clean W(110), 1,2-ethanedithiol adsorbed, supercell area of 1.13 nm²
functional: optB88-vdW//r2SCAN+rVV10
remark: not checked against measurements
molecular adsorption energy (negative if bound): -2.54 eV

(2×1)-reconstructed Si0.5Ge0.5(100) with each dimer atom capped by one H, methylsilane adsorbed, supercell area of 1.22 nm²
functional: HSE06-D3(BJ)//r2SCAN+rVV10
remark: not checked against measurements; one random arrangement of the alloy
molecular adsorption energy (negative if bound): -0.37 eV

clean Cu(111), bis(ethylcyclopentadienyl)ruthenium adsorbed on a full inhibitor layer of methanesulfonic acid (bound by MeSO3H → CH3SO3* + ½ H2; 5.4 per nm²), supercell area of 1.48 nm²
functional: optB88-vdW//r2SCAN+rVV10
remark: not checked against measurements; the reference layer relaxed to a lower form
molecular adsorption energy (negative if bound): -0.84 eV

bare Co(0001), tricarbonyl(trimethylenemethane)ruthenium adsorbed on a full inhibitor layer of acetic acid (bound by AcOH → C2H3O2* + ½ H2; 6.8 per nm²), less one molecule per cell,, 1.47 nm² cell
functional: rev-vdW-DF2//r2SCAN+rVV10
remark: not checked against measurements
molecular adsorption energy (negative if bound): -0.60 eV

amorphous HfO2 with 6.7 OH per nm², methoxo(methyl)bis(methylcyclopentadienyl)hafnium adsorbed on a full inhibitor layer of (dimethylamino)trimethylsilane (bound by SiMe3(NMe2) + H* → SiC3H9* + C2H7N; 2.5 per nm²), 1.19 nm² cell
functional: ωB97M-V//r2SCAN+rVV10
remark: not checked against measurements; includes a rearrangement of the surface; one patch of a glass that a learned potential made
molecular adsorption energy (negative if bound): -1.02 eV

amorphous SiO2 with 4.1 OH per nm², Mo(CO)6 adsorbed on a full inhibitor layer of methanesulfonic acid (bound by MeSO3H + OH* → CH3SO3* + H2O; 3.4 per nm²), less one molecule per cell,, 1.45 nm² cell
functional: rev-vdW-DF2//r2SCAN+rVV10
remark: not checked against measurements; one patch of a glass that a learned potential made; the slab has a lower form
molecular adsorption energy (negative if bound): -0.79 eV

H/Si(100)-(2×1) at one H per dimer atom, Mo(CO)6 adsorbed, supercell area of 1.18 nm²
functional: r2SCAN+rVV10
remark: not checked against measurements
molecular adsorption energy (negative if bound): -0.41 eV

bare (100) face of TiN, tricarbonyl(trimethylenemethane)ruthenium adsorbed on a full inhibitor layer of butyltrihydroxysilane (bound by Si(nBu)(OH)3 → SiC4H11O3* + ½ H2; 5.6 per nm²), supercell area of 1.78 nm²
functional: optB88-vdW//r2SCAN+rVV10
remark: not checked against measurements; its electronic state is in doubt
molecular adsorption energy (negative if bound): -0.49 eV

clean Ru(0001), triethylaluminium adsorbed on a full inhibitor layer of aniline (bound by aniline → C6H6N* + ½ H2; 1.9 per nm²), supercell area of 1.57 nm²
functional: r2SCAN+rVV10
remark: not checked against measurements
molecular adsorption energy (negative if bound): -1.88 eV

clean Mo(110), Mo(CO)6 adsorbed on a full inhibitor layer of CF3COOH (bound by CF3COOH → C2OF3* + O* + ½ H2; 3.9 per nm²), less one molecule per cell,, supercell area of 1.54 nm²
functional: rev-vdW-DF2//r2SCAN+rVV10
remark: not checked against measurements
molecular adsorption energy (negative if bound): -0.58 eV

amorphous Al2O3 with 7.2 OH per nm², bis(ethylcyclopentadienyl)ruthenium adsorbed on a full inhibitor layer of bis(dimethylamino)dimethylsilane (bound by SiMe2(NMe2)2 + H* → SiC4H12N* + C2H7N; 1.8 per nm²), less one molecule per cell,, 1.11 nm² cell
functional: rev-vdW-DF2//r2SCAN+rVV10
remark: not checked against measurements; one patch of a glass that a learned potential made; the slab has a lower form
molecular adsorption energy (negative if bound): -1.06 eV

a-Si3N4 slab terminated by NH2 (4.3 nm⁻²) and NH (4.3 nm⁻²), dicarbonyl(methylcyclopentadienyl)(nitrosyl)molybdenum adsorbed on a full inhibitor layer of acetic acid (bound by AcOH + NH2* → C2H3O2* + NH3; 4.3 per nm²), supercell area of 1.16 nm²
functional: ωB97M-V//r2SCAN+rVV10
remark: not checked against measurements; one patch of a glass that a learned potential made; the slab has a lower form
molecular adsorption energy (negative if bound): -1.01 eV

Cu2O(100) model of the Cu native oxide, with 5.6 bridging OH sites per nm², pentakis(dimethylamido)tantalum adsorbed, supercell area of 1.43 nm²
functional: HSE06-D3(BJ)//r2SCAN+rVV10
remark: not checked against measurements
molecular adsorption energy (negative if bound): -1.31 eV

monoclinic ZrO2(-111), hydroxylated (4.5 bridging OH per nm²), HfCl4 adsorbed on a full inhibitor layer of acetylacetone (enol) (bound by Hacac + OH* → C5H7O2* + H2O; 3.0 per nm²), less one molecule per cell,, supercell area of 1.33 nm²
functional: HSE06-D3(BJ)//r2SCAN+rVV10
remark: not checked against measurements; the reference layer relaxed to a lower form
molecular adsorption energy (negative if bound): -2.32 eV

amorphous TiO2 with 4.1 OH/nm², H2 adsorbed on a full inhibitor layer of 3-hexyne (bound by hexyne + H* → C6H11*; 2.7 per nm²), supercell area of 1.46 nm²
functional: r2SCAN+rVV10
remark: this method missed its lab check on layers' densities and losses; one patch of a glass that a learned potential made
molecular adsorption energy (negative if bound): -0.07 eV

clean Pt(111), HfI4 adsorbed, supercell area of 1.07 nm²
functional: optB88-vdW//r2SCAN+rVV10
remark: not checked against measurements; its electronic state is in doubt
molecular adsorption energy (negative if bound): -3.62 eV